Simulation summary

| formula | symmetry | system | measured | theory | result |
|---|---|---|---|---|---|
| Hg₇STe₆ | I4̄m2, No. 119 | Li_Hg (site 4 of 4), 1 out of 14 | - | DFT (r2SCAN) | lattice constant a 4.550 Å; lattice constant c 45.34 Å; mean distance from the doped site to its 4 nearest neighbours 2.734 Å; change in volume per atom -1.524 % |
| B1 zirconium nitride | - | - | a = 4.56 Å (NaCl type) | DFT (r2SCAN) | lattice constant a 4.588 Å |
| potassium sodium magnesium phosphide KNaMg₂P₂ | P4mm, No. 99 | Te_P (site 2 of 2), 1 out of 8 | - | DFT (r2SCAN) | lattice constant a 4.439 Å; lattice constant c 7.401 Å; mean distance from the doped site to its 4 nearest neighbours 2.975 Å; change in volume per atom 4.307 % |
| titanium indium nitride Ti₃InN | R3̄m, No. 166 | Bi_Ti, 1 out of 21 | - | DFT (PBEsol) | lattice constant a 5.993 Å; lattice constant c 7.251 Å; mean distance from the doped site to its 2 nearest neighbours 2.613 Å; change in volume per atom 3.038 % |
| Pt-Ni-Cu compound Pt₄Ni₃Cu₉ | Amm2, No. 38 | - | - | DFT (r2SCAN) | lattice constant a 3.673 Å; lattice constant b 7.358 Å; lattice constant c 14.65 Å |
| lanthanum titanium iridium silicide La₂TiIr₃Si₄ | P4̄m2, No. 115 | - | - | DFT (r2SCAN) | lattice constant a 4.188 Å; lattice constant c 10.37 Å |
| CsTlI4 | P21/c | - | - | DFT (r2SCAN) | lattice constant a 7.466 Å; lattice constant b 19.05 Å; lattice constant c 8.671 Å; β of the conventional cell 105.3 ° |
| trigonal cesium antimony chloride | P3̄m1, No. 164 | Cd_Sb, Cd doping level: 25% | - | DFT (r2SCAN) | lattice constant a 7.527 Å; lattice constant c 9.278 Å; mean distance from the doped site to its 6 nearest neighbours 2.671 Å; change in volume per atom -3.027 % |
| Ag₄SSe | P4mm, No. 99 | Hg_Ag, 1 out of 16 | - | DFT (r2SCAN) | lattice constant a 5.842 Å; lattice constant c 4.185 Å; mean distance from the doped site to its 6 nearest neighbours 2.938 Å; change in volume per atom 1.023 % |
| L10 AuCu | P4/mmm, No. 123 | Ge_Au, 1 out of 16 | - | DFT (r2SCAN) | lattice constant a 2.890 Å; lattice constant c 3.469 Å; mean distance from the doped site to its 12 nearest neighbours 2.716 Å; change in volume per atom -0.237 % |
| Pd-Ni-Ag-In compound Pd₂Ni₂AgIn₅ | P3m1, No. 156 | - | - | DFT (r2SCAN) | lattice constant a 4.435 Å; lattice constant c 10.88 Å |
| CoPd2 | Immm | - | - | DFT (r2SCAN) | lattice constant a 2.705 Å; lattice constant b 3.751 Å; lattice constant c 8.228 Å; density 10.81 g/cm³; mean distance to the nearest neighbour 2.655 Å; shortest distance between two atoms 2.650 Å |
| silicon telluride (Si₂Te₃) | P3̄1m, No. 162 | - | Si2Te3 (hexagonal, P-31c): density 4.5 g/cm³ | r2SCAN+rVV10 | lattice constant a 6.790 Å; lattice constant c 7.069 Å; density 5.164 g/cm³; mean distance to the nearest neighbour 2.534 Å; mean spacing of the layers 7.069 Å |
| Sn₅Ge₆Si₅ | P3m1, No. 156 | - | - | DFT (r2SCAN) | lattice constant a 4.138 Å; lattice constant c 27.47 Å |
| Mo3Cu4Al4 | Cm | Co substituting for Cu (site 4 of 4), 1 in 12 | - | DFT (r2SCAN) | lattice constant a 9.022 Å; lattice constant b 3.625 Å; lattice constant c 9.683 Å; mean distance from the doped site to its 11 nearest neighbours 2.584 Å; change in volume per atom -0.541 % |
| Ni-Cu compound NiCu₃ | - | (001) film, approximately 13 Å in thickness, {10-10}-oriented with respect to the parent hexagonal axes | - | DFT (PBEsol) | lattice constant a 4.101 Å; lattice constant b 5.009 Å; mean distance to the nearest neighbour 2.459 Å; height between the outermost atoms 11.26 Å |
| Ti-Pt-Zn compound Ti₂Pt₉Zn | P4/mmm, No. 123 | Ir_Pt (site 4 of 4), 1 out of 18 | - | DFT (PBEsol) | lattice constant a 3.889 Å; lattice constant c 11.62 Å; mean distance from the doped site to its 12 nearest neighbours 2.726 Å; change in volume per atom -0.293 % |
| TiSi | - | (010) film, about 8 Å thick | - | DFT (PBEsol) | lattice constant a 3.625 Å; lattice constant b 3.794 Å; mean distance to the nearest neighbour 2.625 Å; height between the outermost atoms 6.129 Å |
| Sc-Hf-Cu compound ScHf₂Cu₉ | C2/m, No. 12 | Ag_Cu (site 3 of 3), 1 out of 27 | - | DFT (r2SCAN) | lattice constant a 8.597 Å; lattice constant b 4.906 Å; lattice constant c 8.592 Å; mean distance from the doped site to its 7 nearest neighbours 2.552 Å; change in volume per atom 1.357 % |
| Mg-Sc-Au-Al compound Mg₂ScAu₄Al | R3̄m, No. 166 | - | - | DFT (r2SCAN) | lattice constant a 4.597 Å; lattice constant c 23.01 Å |
| BaPtZnIn | R3m | - | - | DFT (r2SCAN) | lattice constant a 4.519 Å; lattice constant c 18.06 Å |
| V3MnGa2C2 | P3m1 | Pb substituting for Ga (next to 6 Ga and 6 V), 25% Pb | - | DFT (PBEsol) | lattice constant a 2.961 Å; mean distance from the doped site to its 12 nearest neighbours 2.935 Å |
| magnesium iron phosphide MgFe₆P₄ | P6̄m2, No. 187 | - | - | DFT (PBEsol) | lattice constant a 6.505 Å; lattice constant c 3.319 Å |
| Ga7AlP8 | R3m | Si substituting for Ga (site 1 of 7), 1 in 21 | - | DFT (r2SCAN) | lattice constant a 3.859 Å; lattice constant c 75.26 Å; mean distance from the doped site to its 4 nearest neighbours 2.274 Å; change in volume per atom -0.447 % |